Calculated properties

r2SCAN predicts that tetragonal Mg<sub>2</sub>SiGeAs<sub>4</sub> (space group I-4) (remark: without LO-TO splitting) has an ω<sub>max</sub>(Γ) of 384 cm-1.
PBEsol gives rhombohedral InGa<sub>4</sub>P<sub>2</sub>As<sub>3</sub> (space group R3m) (at a pressure of 3 GPa) (remark: without LO-TO splitting) an ω<sub>max</sub>(Γ) of 384 cm-1.
PET-OMAD-S+D3(BJ) (machine-learned potential) predicts that HfZr2S2Se4 (space group P3m1) (-0.75% biaxial strain in the (0001) plane) (remark: without LO-TO splitting) has an ω<sub>max</sub>(Γ) of 334 cm-1.
PET-OMAD-S (machine-learned potential) gives rhombohedral Al<sub>2</sub>AsSb (space group R3m) (remark: without LO-TO splitting) an ω<sub>max</sub>(Γ) of 350 cm-1.
rVV10 gives Hf3Te5Se (space group R3) (remark: without LO-TO splitting) an ω<sub>max</sub>(Γ) of 181 cm-1.
HSE06 predicts that chalcopyrite ZnSnN<sub>2</sub> (at a pressure of 7.5 GPa) (remark: without LO-TO splitting) has an ω<sub>max</sub>(Γ) of 720 cm-1.
HSE06 predicts that cubic perovskite RbMgCl<sub>3</sub> ((110) in-plane biaxial strain of +1%) (remark: without LO-TO splitting) has an ω<sub>max</sub>(Γ) of 246 cm-1.
r2SCAN gives cristobalite-type BPO<sub>4</sub> (at a pressure of 8 GPa) (remark: without LO-TO splitting) an ω<sub>max</sub>(Γ) of 1120 cm-1.
PET-OMat-S (machine-learned potential) predicts that rhombohedral NiAl<sub>4</sub> (space group R-3m) (remark: without LO-TO splitting) has an ω<sub>max</sub>(Γ) of 348 cm-1.
r2SCAN predicts that rhombohedral CsBrI<sub>2</sub> (space group R-3m) (remark: without LO-TO splitting) has an ω<sub>max</sub>(Γ) of 134 cm-1.
r2SCAN gives rhombohedral TiV<sub>2</sub>MoO<sub>6</sub> (space group R3) (remark: doubtful; without LO-TO splitting) an ω<sub>max</sub>(Γ) of 619 cm-1.
HSE06 predicts that RhSn2 (space group Fm-3m) (remark: without LO-TO splitting) has an ω<sub>max</sub>(Γ) of 165 cm-1.
r2SCAN predicts that LiTaTe2 (space group P63/mmc) (remark: without LO-TO splitting) has an ω<sub>max</sub>(Γ) of 335 cm-1.
r2SCAN predicts that L12 TiPd<sub>3</sub> (space group Pm-3m) ((001) in-plane biaxial strain of +1%) (remark: without LO-TO splitting) has an ω<sub>max</sub>(Γ) of 213 cm-1.
PBEsol gives tetragonal WCu<sub>2</sub>Ag (space group P4/mmm) (remark: without LO-TO splitting) an ω<sub>max</sub>(Γ) of 226 cm-1.
MACE-MPA-0 (machine-learned potential) predicts that Na2TiTeO6 (space group R3) (-2.4% biaxial strain in the (0001) plane) (remark: without LO-TO splitting) has an ω<sub>max</sub>(Γ) of 688 cm-1.
HSE06 gives tetragonal YLuV<sub>2</sub>O<sub>8</sub> (space group I-4) (using the LuInV<sub>2</sub>O<sub>8</sub> cell parameters) (remark: without LO-TO splitting) an ω<sub>max</sub>(Γ) of 896 cm-1.
PBEsol gives monoclinic In<sub>2</sub>Ge<sub>2</sub>O<sub>7</sub> ((001) in-plane biaxial strain of +1%) (remark: without LO-TO splitting) an ω<sub>max</sub>(Γ) of 972 cm-1.
PET-OMAD-S (machine-learned potential) predicts that cubic MgIr<sub>2</sub>In (space group Fm-3m) (remark: without LO-TO splitting) has an ω<sub>max</sub>(Γ) of 299 cm-1.
PBEsol gives orthorhombic Y<sub>2</sub>Ti<sub>3</sub>MnAl<sub>4</sub>C<sub>2</sub> (space group Fmmm) (remark: not the ground state; without LO-TO splitting) an ω<sub>max</sub>(Γ) of 668 cm-1.
r2SCAN+D3(BJ) gives rhombohedral In<sub>3</sub>ScO<sub>6</sub> (space group R-3) (remark: without LO-TO splitting) an ω<sub>max</sub>(Γ) of 680 cm-1.
PBEsol predicts that Zn2HgO3 (space group R-3m) (remark: without LO-TO splitting) has an ω<sub>max</sub>(Γ) of 658 cm-1.
PBEsol gives trigonal SrPbSO<sub>6</sub> (space group P312) (remark: without LO-TO splitting) an ω<sub>max</sub>(Γ) of 700 cm-1.
r2SCAN gives MgSc2Pd3 (space group P4/mmm) (+1.2% uniaxial strain along [110]) (remark: without LO-TO splitting) an ω<sub>max</sub>(Γ) of 281 cm-1.
MACE-MPA-0 (machine-learned potential) predicts that tetragonal Sn<sub>2</sub>PbSi (space group I-42d) (ε_[110] = +2%, uniaxial) (remark: without LO-TO splitting) has an ω<sub>max</sub>(Γ) of 246 cm-1.
PET-OMAD-S (machine-learned potential) predicts that trigonal TiV<sub>5</sub>Al<sub>2</sub>C<sub>4</sub> (space group P3m1) (remark: without LO-TO splitting) has an ω<sub>max</sub>(Γ) of 692 cm-1.
PBEsol gives orthorhombic CaAg<sub>2</sub>GeS<sub>4</sub> (space group I222) (remark: without LO-TO splitting) an ω<sub>max</sub>(Γ) of 382 cm-1.
PBEsol gives monoclinic MgPbCdO<sub>2</sub>ICl (space group Cm) (remark: without LO-TO splitting) an ω<sub>max</sub>(Γ) of 523 cm-1.
LDA predicts that sudovikovite (PtSe<sub>2</sub>) (remark: doubtful: it relaxed to a cell whose proportions differ from the given one's by over 8%; without LO-TO splitting) has an ω<sub>max</sub>(Γ) of 220 cm-1.
BLYP predicts that tetragonal Sr<sub>4</sub>SSe<sub>3</sub> (space group P4/mmm) (remark: without LO-TO splitting) has an ω<sub>max</sub>(Γ) of 213 cm-1.
r2SCAN+D3(BJ)-ATM gives rhombohedral NaLi<sub>2</sub>PBr<sub>6</sub> (space group R-3) (remark: without LO-TO splitting) an ω<sub>max</sub>(Γ) of 341 cm-1.
PET-OMat-S (machine-learned potential) predicts that orthorhombic Mg<sub>2</sub>Rh<sub>3</sub>In (space group Cmmm) (ε_[100] = -1.5%, uniaxial) (remark: without LO-TO splitting) has an ω<sub>max</sub>(Γ) of 297 cm-1.